Computed values

formula & system & method & remark & result \\
\hline
In-Ga-Zn oxide (amorphous, 1:3:6 metal atomic ratio) & O atom (bonded to 1 In and 3 Zn; 3.81 Å from the defect) at interstitial H (charge -1; as a hydroxyl; nearest metals Zn at 2.6 Å, Zn at 2.6 Å, Zn at 2.6 Å, Ga at 2.7 Å and Zn at 2.7 Å) & r2SCAN meta-GGA & such values missed their lab check; a learned potential made the glass; metals trap two of the electrons, and in HSE06 such forms are almost never as stable as charge +1; includes a lasting rearrangement of the glass; the sign means little, as η is near 1 & ¹⁷O C_Q -1.46 MHz; η (EFG) 0.98 \\
amorphous indium zinc oxide with an atomic In:Zn ratio of 5:1 & O atom (bonded to 3 In and 1 Zn; 3.22 Å from the defect) at an O vacancy (charge 0; the missing O was bonded to 3 In; nearest metals In at 1.6 Å, In at 1.7 Å, In at 2.0 Å and In at 3.8 Å) & r2SCAN meta-GGA & such values missed their lab check; a learned potential made the glass & ¹⁷O C_Q 0.81 MHz; η (EFG) 0.89 \\
amorphous In-Zn oxide (In:Zn = 2:1) & O atom (bonded to 2 In and 2 Zn at 1.98 to 2.19 Å), defect-free, quenched sample 8 & HSE06 on r2SCAN geometries & such values missed their lab check; a learned potential made the glass & ¹⁷O C_Q -2.43 MHz \\
amorphous indium gallium oxide with an atomic In:Ga ratio of 1:1 & O atom (bonded to 3 In and 1 Ga; 3.21 Å from the defect) at an O vacancy holding one H (charge +1; as H on metal; the missing O was bonded to 3 Ga; nearest metals Ga at 1.7 Å, Ga at 2.0 Å, Ga at 2.3 Å, Ga at 3.3 Å and In at 3.5 Å) & LAK on r2SCAN geometries & such values missed their lab check; a learned potential made the glass & ¹⁷O C_Q -2.03 MHz \\
amorphous gallium zinc oxide with an atomic Ga:Zn ratio of 1:2 & O atom (bonded to 1 Ga and 3 Zn at 1.88 to 2.42 Å), defect-free, melt-quenched sample 7 & r2SCAN meta-GGA & such values missed their lab check; a learned potential made the glass; the sign means little, as η is near 1 & ¹⁷O C_Q 3.85 MHz; η (EFG) 0.95 \\
amorphous gallium zinc oxide with an atomic Ga:Zn ratio of 1:1 & O atom (bonded to 2 Ga and 1 Zn; 2.89 Å from the defect) at an O vacancy (charge +2; the missing O was bonded to 2 Ga and 1 Zn; nearest metals Ga at 2.7 Å, Ga at 3.2 Å, Ga at 3.3 Å, Zn at 3.4 Å and Ga at 3.5 Å) & LAK on r2SCAN geometries & such values missed their lab check; a learned potential made the glass; includes a lasting rearrangement of the glass & ¹⁷O C_Q 4.97 MHz \\
In-Ga-Zn oxide (amorphous, 3:1:1 metal atomic ratio) & O atom (bonded to 3 In; 3.96 Å from the defect) at interstitial H (charge -1; as H on metal; nearest metals In at 1.9 Å, In at 2.0 Å, Zn at 2.7 Å, Ga at 2.9 Å and In at 3.4 Å) & HSE06 on r2SCAN geometries & such values missed their lab check; a learned potential made the glass; usually not the lowest form at this charge & ¹⁷O C_Q 5.74 MHz \\
In-Ga-Zn oxide (amorphous, 1:4:1 metal atomic ratio) & O atom (bonded to 2 Ga and 1 Zn; 2.50 Å from the defect) at an O vacancy holding one H (charge -1; as H on metal; the missing O was bonded to 2 Ga and 1 Zn; nearest metals Ga at 1.5 Å, Ga at 1.5 Å, Zn at 2.1 Å, Zn at 3.5 Å and Zn at 3.6 Å) & HSE06 on r2SCAN geometries & such values missed their lab check; a learned potential made the glass; metals trap two of the electrons, and in HSE06 such forms are almost never as stable as charge +1 & ¹⁷O C_Q 5.78 MHz \\
amorphous indium gallium oxide with an atomic In:Ga ratio of 3:1 & O atom (bonded to 3 In and 1 Ga; 3.00 Å from the defect) at interstitial H (charge -1; as a hydroxyl; nearest metals In at 2.3 Å, In at 2.4 Å, In at 2.7 Å, In at 2.9 Å and In at 2.9 Å) & LAK on r2SCAN geometries & such values missed their lab check; a learned potential made the glass; metals trap two of the electrons, and in HSE06 such forms are almost never as stable as charge +1 & ¹⁷O C_Q -1.88 MHz \\
amorphous In-Ga-Zn oxide (In:Ga:Zn = 5:1:6) & O atom (bonded to 3 In and 1 Zn; 2.66 Å from the defect) at an O vacancy with one H 3.2 Å away (charge -1; as H on metal; the missing O was bonded to 1 In, 1 Ga and 1 Zn; the metals nearest to the vacant site are In at 1.7 Å, In at 2.0 Å, In at 2.3 Å, Zn at 2.3 Å and Zn at 3.7 Å) & HSE06 on r2SCAN geometries & such values missed their lab check; a learned potential made the glass; the structure isn't a minimum in HSE06; metals trap two of the electrons, and in HSE06 such forms are almost never as stable as charge +1 & ¹⁷O C_Q 2.81 MHz \\
amorphous Ga-Zn oxide (Ga:Zn = 1:5) & O atom (neighbours Ga at 1.92 Å (which has 3 O), Zn at 1.92 Å (4 O), Zn at 2.11 Å (4 O), Zn at 2.16 Å (5 O); 2.72 Å from the defect) at an O vacancy holding one H (charge -1; as H on metal; the missing O was bonded to 1 Ga and 2 Zn; nearest metals Ga at 1.5 Å, Zn at 1.5 Å, Zn at 1.9 Å, Zn at 3.1 Å and Zn at 3.2 Å) & HSE06 on r2SCAN geometries & such values missed their lab check; a learned potential made the glass; it may ionize in a larger cell; metals trap two of the electrons, and in HSE06 such forms are almost never as stable as charge +1 & ¹⁷O C_Q 2.15 MHz; η (EFG) 0.56 \\
In-Ga-Zn oxide (amorphous, 2:3:1 metal atomic ratio) & O atom (bonded to 1 In and 2 Ga; to 1 In, 2 Ga and 1 Zn without the defect; 3.19 Å from the defect) at interstitial H (charge +1; as a hydroxyl; nearest metals Ga at 2.3 Å, In at 2.6 Å, In at 2.7 Å, In at 2.9 Å and In at 2.9 Å) & HSE06 on r2SCAN geometries & such values missed their lab check; a learned potential made the glass & ¹⁷O C_Q 5.13 MHz \\
In-Ga-Zn oxide (amorphous, 3:2:1 metal atomic ratio) & O atom (bonded to 2 In and 2 Ga; 2.93 Å from the defect) at interstitial H (charge -1; as a hydroxyl; nearest metals Ga at 2.4 Å, In at 2.7 Å, Ga at 2.8 Å, Ga at 3.0 Å and Ga at 3.0 Å) & LAK on r2SCAN geometries & such values missed their lab check; a learned potential made the glass; metals trap two of the electrons, and in HSE06 such forms are almost never as stable as charge +1 & ¹⁷O C_Q 2.62 MHz \\
In-Ga-Zn oxide (amorphous, 1:2:1 metal atomic ratio) & O atom (bonded to 2 Ga and 1 Zn; 3.34 Å from the defect) at an O vacancy (charge 0; the missing O was bonded to 1 In, 1 Ga and 1 Zn; nearest metals Ga at 1.6 Å, Zn at 1.8 Å, In at 2.5 Å, Zn at 3.2 Å and Ga at 3.3 Å) & r2SCAN meta-GGA & such values missed their lab check; a learned potential made the glass & ¹⁷O C_Q 4.64 MHz; η (EFG) 0.57 \\
amorphous indium gallium oxide with an atomic In:Ga ratio of 1:2 & O atom (bonded to 3 In and 1 Ga; 3.99 Å from the defect) at interstitial H (charge -1; as a hydroxyl; nearest metals In at 2.5 Å, In at 2.5 Å, Ga at 2.5 Å, Ga at 2.6 Å and In at 2.6 Å) & LAK on r2SCAN geometries & such values missed their lab check; a learned potential made the glass; metals trap two of the electrons, and in HSE06 such forms are almost never as stable as charge +1 & ¹⁷O C_Q 1.53 MHz \\
amorphous indium gallium oxide with an atomic In:Ga ratio of 2:1 & O atom (bonded to 2 In and 1 Ga; 2.45 Å from the defect) (the lower in coupling of 2 such) at interstitial H (charge -1; as H on metal; nearest metals Ga at 1.6 Å, In at 2.1 Å, Ga at 3.0 Å, Ga at 3.1 Å and Ga at 3.4 Å) & r2SCAN meta-GGA & such values missed their lab check; a learned potential made the glass; usually not the lowest form at this charge & ¹⁷O C_Q 4.94 MHz; η (EFG) 0.40 \\